First-principles data

Crystal; System; Functional; Remark; Infrared intensity (per cell, field normal to the surface) [km/mol]
α-cristobalite SiO2(101) with 4.9 single silanols per nm²; band of the torsion of OH bonded to Si (one mode per cell) at the reacting site before the step Hf-O-H* + ZnEt2 → Hf-O-ZnEt* + C2H6 (earlier: HfCl4 binds at O-H and loses Cl as HCl, then H2O replaces the grafted group's Cl with OH, releasing HCl (three times)), 1.6 nm² cell; DFT-PBEsol; not checked against measurements; 2.8